Simulation summary

Task: estimate the GW (G₀W₀@r2SCAN) result for Mg1 O5 Te2 in No. 60 (start: r²SCAN).
Answer: calculated electronic band gap 4.14 eV

Q: What does DD-r2SCANH give for Dy2 O2 S1 in No. 164 (remark: 4f levels left out)?
A: The calculated electronic band gap is 4.75 eV.

Q: What does hybrid DFT (HSE06) give for Mn5 Na4 O12 in No. 5?
A: The calculated electronic band gap is 3.06 eV.

Q: What does TASK give for Al3 Ca3 N5 in No. 2?
A: The calculated electronic band gap is 4.38 eV.

Q: What does hybrid DFT (HSE06) give for Fe2 La7 Li3 O16 in No. 8?
A: The calculated electronic band gap is 3.33 eV.

Task: estimate the rev-vdW-DF2 result for Bi3 Te1 Y4 in No. 166.
Answer: calculated electronic band gap 0.00 eV

Q: What does hybrid DFT (HSE06) give for CsTaS3 in P63mc?
A: The calculated electronic band gap is 1.06 eV.

Q: What does r2SCANh give for Mg2 O4 Zr1 in No. 12?
A: The calculated electronic band gap is 5.36 eV.

Q: What does hybrid DFT (HSE06) give for B4 O7 Zn1 in No. 63?
A: The calculated electronic band gap is 7.72 eV.

Task: estimate the hybrid DFT (HSE06) result for Ba1 O17 Si5 Y4 in No. 11.
Answer: calculated electronic band gap 6.64 eV

Q: What does hybrid DFT (HSE06) give for Li1 Mn1 Rb1 Te2 in No. 119?
A: The calculated electronic band gap is 2.76 eV.

Q: What does hybrid DFT (HSE06) give for N6 Sr7 Zr1 in No. 60?
A: The calculated electronic band gap is 1.95 eV.

Task: estimate the hybrid DFT (HSE06) result for Co1 Cr1 O4 in No. 63.
Answer: calculated electronic band gap 2.18 eV

Task: estimate the DD-r2SCANH with spin-orbit coupling result for Al2 Cu2 Se3 Te1 in No. 5.
Answer: calculated electronic band gap 2.21 eV

Q: What does hybrid DFT (HSE06) give for In2 Mg1 Te4 in No. 82?
A: The calculated electronic band gap is 2.01 eV.

Q: What does DD-RSH-CAM with spin-orbit coupling give for Ca2 Hf1 O4 in No. 12?
A: The calculated electronic band gap is 6.32 eV.

Task: estimate the r2SCANh result for thortveitite-type Cd<sub>2</sub>V<sub>2</sub>O<sub>7</sub>.
Answer: calculated electronic band gap 3.76 eV

Q: What does hybrid DFT (HSE06) give for As1 Bi1 Ni1 O5 in No. 2?
A: The calculated electronic band gap is 4.37 eV.

Task: estimate the hybrid DFT (HSE06) result for TmY15O24 in C2 (remark: 4f levels left out).
Answer: calculated electronic band gap 5.65 eV

Task: estimate the DFT (r2SCAN) result for Al1 C4 Hf3 in No. 221.
Answer: calculated electronic band gap 0.00 eV

Q: What does hybrid DFT (HSE06) give for Na2 O6 Si2 Zn1 in No. 43?
A: The calculated electronic band gap is 5.80 eV.

Q: What does DFT (r2SCAN) give for Ir3 Si1 Y2 in No. 166?
A: The calculated electronic band gap is 0.00 eV.

Task: estimate the hybrid DFT (HSE06) result for ilmenite CdSnO<sub>3</sub>.
Answer: calculated electronic band gap 2.63 eV
When it is measured, the band gap is 3.07 eV (ilmenite).

Task: estimate the hybrid DFT (HSE06) result for Cr3 In1 Re2 Se8 in No. 166.
Answer: calculated electronic band gap 0.11 eV